1. cubic CoSi (cobalt monosilicide) (P2₁3, cubic), (301) slab, outer planes as cut: Si/Si/Co/Co at depths of 0.0/0.1/0.4/0.6 Å: RPBE//rev-vdW-DF2 (remark: not checked against measurements) work function 4.42 eV [experiment: CoSi (P213): work function = 4.87 eV (polycrystal)]
2. cubic NiAl (nickel monoaluminide) (Pm3̄m, cubic), crystal surface cut parallel to the (4 3 1̄) plane, miscut from (110), without reconstruction: LDA on rescaled PBEsol geometries (remark: not checked against measurements) work function 4.83 eV